[r2SCAN] a-Ga-Zn-O (cation ratio Ga:Zn = 2:1), Ga atom (neighbours O at 1.82, 1.84 and 1.91 Å; H at 1.60 Å; nearest metal Ga at 2.68 Å; 1.6 Å from the defect) at an O vacancy with two H 3.4 and 5.8 Å away (charge +2; as one H on metal and a hydroxyl; the missing O was bonded to 2 Ga and 1 Zn; the metals nearest to the vacant site are Ga at 1.7 Å, Ga at 2.0 Å, Zn at 2.2 Å, Ga at 3.3 Å and Zn at 3.4 Å) (remark: not checked against measurements; a learned potential made the glass; includes a lasting rearrangement of the glass; without the cell's charged background, about 0.2 eV higher per unit of positive charge; with the core hole its sign may differ): initial-state Ga 1s core-level binding energy shift relative to the Ga average in the defect-free film = 0.25 eV, initial-state Ga 1s core-level binding energy shift relative to the same atom in the defect-free structure = -0.17 eV
[r2SCAN] a-In-Ga-O (cation ratio In:Ga = 1:5), Ga atom (bonded to 4 O; 3.44 Å from the defect) at interstitial H (charge -1; as a hydroxyl; nearest metals Ga at 2.6 Å, In at 2.7 Å, Ga at 2.8 Å, Ga at 3.1 Å and Ga at 3.2 Å) (remark: not checked against measurements; a learned potential made the glass; metals trap two of the electrons, and in HSE06 such forms are almost never as stable as charge +1; includes a lasting rearrangement of the glass; without the cell's charged background, about 0.2 eV higher per unit of positive charge; with the core hole its sign may differ): initial-state Ga 1s core-level binding energy shift relative to the Ga average in the defect-free film = -0.41 eV, initial-state Ga 1s core-level binding energy shift relative to the same atom in the defect-free structure = -0.15 eV